Computed values

| crystal | space group | system | method | calculated band gap Eg [eV] |
|---|---|---|---|---|
| Cr₂CP₂ | R3̄m | - | vdW-DF-cx | 0.00 |
| 2H-AuAlO₂ | P6₃/mmc | on the lattice of InAlO2 | HSE | 1.18 |
| CdAlSiN₃ | P2₁ | - | MS-B86bl | 2.11 |
| K4ZnBiSb | R3m | - | SCAN0 | 1.92 |